Calculated properties

1. LaTe2 (Pma2), r2SCAN structure, axes b < a < c: r2SCAN (remark: without dispersion, so weakly bound layers or chains may lie too far apart; its Fermi surface is small, so slight doping could change this greatly) mean Fermi velocity 3.91 ×10⁵ m/s
2. Li2Sb (P-62c, #190), r2SCAN structure: HSE06 (remark: this method found a gap on its coarse mesh, which may be false) mean Fermi velocity 10.5 ×10⁵ m/s
3. NaCl-type SnAs, r2SCAN structure: PBEsol mean Fermi velocity 14.8 ×10⁵ m/s
4. La6Pd13Zn4 (Im-3m, #229), r2SCAN structure: PBEsol mean Fermi velocity 3.67 ×10⁵ m/s
5. YPt2B (P6_222, #180), r2SCAN structure: LAK mean Fermi velocity 3.40 ×10⁵ m/s
6. PtTe (R-3m, #166), r2SCAN structure: r²SCAN with spin–orbit coupling (remark: without dispersion, so weakly bound layers or chains may lie too far apart) mean Fermi velocity 7.91 ×10⁵ m/s
7. LuNiGe3 (Cmmm, #65), r2SCAN structure, axes c < a < b: LAK mean Fermi velocity 7.99 ×10⁵ m/s
8. Hf2Cd (I4/mmm), r2SCAN structure: PBEsol mean Fermi velocity 4.63 ×10⁵ m/s
9. Zr2CS MAX phase, r2SCAN structure: r2SCAN mean Fermi velocity 6.41 ×10⁵ m/s
10. WTe2 (Pmn2_1, #31), r2SCAN structure, axes a < b < c: HSE06 (remark: without dispersion, so weakly bound layers or chains may lie too far apart; its Fermi surface is small, so slight doping could change this greatly; this method found a gap on its coarse mesh, which may be false) mean Fermi velocity 4.09 ×10⁵ m/s
11. Nb5Ga4 (P63/mcm), r2SCAN structure: HSE06 mean Fermi velocity 4.40 ×10⁵ m/s
12. YMo6Se8 (R-3, #148), r2SCAN structure: r²SCAN with spin–orbit coupling mean Fermi velocity 1.53 ×10⁵ m/s
13. Os4Al13 (C2/m, #12), r2SCAN structure, axes b < c < a: HSE06 mean Fermi velocity 5.70 ×10⁵ m/s
14. Pd5InAs (P4/mmm, #123), r2SCAN structure: r²SCAN with spin–orbit coupling mean Fermi velocity 7.04 ×10⁵ m/s
15. Sc4Ir7Si6 (Im-3m), r2SCAN structure: r²SCAN with spin–orbit coupling mean Fermi velocity 3.19 ×10⁵ m/s
16. β-MgAgSb (P4/nmm), r2SCAN structure: r2SCAN mean Fermi velocity 6.31 ×10⁵ m/s
17. Al5W (P6_322, #182), r2SCAN structure: HSE06 mean Fermi velocity 9.22 ×10⁵ m/s
18. BaAlGeF (P4/nmm, #129), r2SCAN structure: PBEsol mean Fermi velocity 4.94 ×10⁵ m/s
19. Y3Os (Pnma, #62), r2SCAN structure, axes c < a < b: r²SCAN with spin–orbit coupling mean Fermi velocity 2.02 ×10⁵ m/s
20. SnNbS2 (P6_3/mmc, #194), r2SCAN structure: r2SCAN mean Fermi velocity 9.00 ×10⁵ m/s
21. CaCdGe (P-62m, #189), r2SCAN structure: r2SCAN (remark: its Fermi surface is small, so slight doping could change this greatly) mean Fermi velocity 4.89 ×10⁵ m/s
22. Pd5SnSi (P4/mmm, #123), r2SCAN structure: HSE06 mean Fermi velocity 8.67 ×10⁵ m/s
23. Ru9Zn7Sb8 (Fm-3m), r2SCAN structure: LAK mean Fermi velocity 3.53 ×10⁵ m/s
24. KBi2 (Fd-3m, #227), r2SCAN structure: LAK (remark: without dispersion, so weakly bound layers or chains may lie too far apart) mean Fermi velocity 12.9 ×10⁵ m/s
25. half-Heusler MgPtSb (F-43m, #216), r2SCAN structure: HSE06 mean Fermi velocity 10.4 ×10⁵ m/s
26. cubic Laves phase CuBe2, r2SCAN structure: PBEsol mean Fermi velocity 8.94 ×10⁵ m/s
27. Pt3Ga (P4/mbm, #127), r2SCAN structure: HSE06 mean Fermi velocity 4.78 ×10⁵ m/s
28. CuTe2 (Pa-3, #205), r2SCAN structure: r2SCAN mean Fermi velocity 4.49 ×10⁵ m/s
29. Zr2CuSi4 (Cmcm, #63), r2SCAN structure, axes c < a < b: HSE06 mean Fermi velocity 6.57 ×10⁵ m/s
30. Ca2Pd2Ag (Immm, #71), r2SCAN structure, axes a < b < c: HSE06 mean Fermi velocity 9.58 ×10⁵ m/s
31. NiAs-type PtPb, r2SCAN structure: r2SCAN mean Fermi velocity 9.68 ×10⁵ m/s
32. Na2Au (I4/mcm, #140), r2SCAN structure: r2SCAN mean Fermi velocity 11.1 ×10⁵ m/s